Calculated properties

| formula | symmetry | case | functional | bulk modulus B$_{0}$ [GPa] |
|---|---|---|---|---|
| hexagonal Nb3 Ta4 | No. 191 | - | HSE06 | 197 |
| triclinic ordered Mg$_{0.8}$Zn$_{0.2}$S$_{0.8}$Se$_{0.2}$ | No. 1 | - | PET-OMat-S (machine-learned potential) | 55 |
| Zn2Sn2P3Sb | C2 | - | MACE-MPA-0 (machine-learned potential) | 63 |
| trigonal Co2 Ni1 Si5 Ti1 | No. 156 | - | MACE-MPA-0 (machine-learned potential) | 165 |
| Ti3NbN | Pm-3m | on the lattice of Hf3NbN | r²SCAN | 79 |
| tetragonal As1 In3 P2 | No. 119 | - | PBEsol | 63 |
| rhombohedral Al1 Cd1 Sb1 Te1 | No. 160 | - | LDA | 53 |
| orthorhombic Mo1 Sn2 | No. 70 | - | SevenNet-0 (machine-learned potential) | 108 |